DFT results

PBEsol run on cubic MnTe(110) surface [Fm3̄m], film thickness 3.9 Å (remark: not the ground state) finished: electronic density of states near the Fermi level (within about 0.2 eV) = 0.486 states/eV per atom, spin polarisation near the Fermi level = -53.09 %, largest atomic spin magnetic moment = 4.075 Bohr magnetons